First-principles data

r²SCAN+rVV10 run on MgHg3SeS3 (space group Pmm2) finished: volume = 25.6 Å³/atom
HSE06 run on Na3GeTeSe2 (space group P2_1/c, monoclinic) finished: theoretical least direct gap = 2.61 eV, theoretical band gap with spin-orbit coupling = 2.46 eV
r²SCAN+rVV10 run on Hf3N4 (space group R-3m, rhombohedral) finished: mean surface energy of the equilibrium shape = 1.60 J/m², share of the equilibrium shape on its main form of face = 31 %, flatness of the equilibrium shape = 1.52, elongation of the equilibrium shape = 1, sphericity of the equilibrium shape = 0.90, formation energy of a 5 nm particle = -1.712 eV per atom
r²SCAN run on RuTiB3 (space group R-3m, rhombohedral), (0001) face finished: work function = 4.86 eV
r²SCAN+U run on CrLiSiO4 (space group Cmcm, orthorhombic) finished: net moment = 0.00 μB/atom
r²SCAN run on Ge (space group P4_32_12, tetragonal), (201) face (remark: may be polar) finished: surface energy = 0.89 J/m2; vs lab value: Ge (Fd-3m): surface energy = 1.06 J/m² ({111} implied)
r²SCAN run on Al3AgAs2S2 (space group P-4m2, tetragonal) finished: bulk modulus = 72 GPa
DD-RSH-CAM run on InBrCl2 (space group Fddd, orthorhombic) finished: theoretical band gap by DD-RSH-CAM = 5.67 eV
r²SCAN run on Co2BaP4 (space group I4/mmm, tetragonal), (321) face finished: work function = 3.54 eV
r²SCAN+rVV10, against HSE06's band edges run on GeSi8C9 (space group P3m1), interstitial H finished: defect's donor level, below the conduction-band bottom = 1.31 eV, defect's acceptor level, above the valence-band top = 1.33 eV, defect's deepest level, from the nearer band edge = 1.31 eV
r²SCAN run on Na4GeNb2TeO12 (space group C2/m, monoclinic) finished: theoretical band gap = 3.11 eV
r²SCAN run on Y4BiSb3 (space group Pm-3m) finished: theoretical band gap = 0.00 eV
r²SCAN run on CoY31Ca16O64 (space group R-3m, rhombohedral) finished: energy of formation = -3.57 eV/atom
r²SCAN run on V5Re4S (space group Cmcm) finished: volume = 13.6 Å³/atom
r²SCAN run on Sr15B4N14 (space group P4, tetragonal) finished: density = 4.20 g/cm³, energy above competing phases = 48 meV/atom, cohesive energy = 4.59 eV/atom
HSE06 run on Th13O14Te12 (space group P4/nmm, tetragonal) finished: theoretical band gap = 0.90 eV
r²SCAN run on Be2MgN2 (space group P-3m1, trigonal), (01-11) face finished: ionization energy = 4.10 eV
r²SCAN run on PaPdGa4Sn (space group I4/mmm) (remark: the magnetic order is undecided) finished: net moment = 0.00 μB/atom
r²SCAN run on Dy6Ni16Al7 (space group Fm-3m) finished: energy above competing phases = 11 meV/atom
r²SCAN run on Ba2Sr3O9 (space group C2/m, monoclinic), (101) face finished: ionization energy = 4.55 eV
r²SCAN+rVV10 run on AlGe2AsO8 (space group C2/c, monoclinic) finished: shear modulus = 154 GPa, Young's modulus = 386 GPa
HSE06 run on Al9ScN10 (space group P3m1, trigonal) finished: theoretical band gap = 4.24 eV
r²SCAN run on Zr2NiGe2PS (space group P4/nmm) finished: bulk modulus = 140 GPa
r²SCAN run on UTh2La2O10 (space group R-3m, rhombohedral) finished: net moment = 0.00 μB/atom